Computed values

At the r2SCAN meta-GGA level, Ru2AgGe in P1 shows a decomposition energy ΔE_d (compound minus competing phases) of 72 meV atom⁻¹ and a N(E_F) of 0.43 per eV per atom.
At the r2SCAN meta-GGA level, monoclinic LaSc₃O₆ in P2₁/c shows a decomposition energy ΔE_d (compound minus competing phases) of 41 meV atom⁻¹.
According to r2SCAN meta-GGA, triclinic B₂₈C₃ in P1 has a decomposition energy ΔE_d (compound minus competing phases) of 77 meV atom⁻¹ and a cohesion energy of 6.33 eV atom⁻¹.
According to r²SCAN+U, Mn5O8 in R-3 has a decomposition energy ΔE_d (compound minus competing phases) of 24 meV atom⁻¹.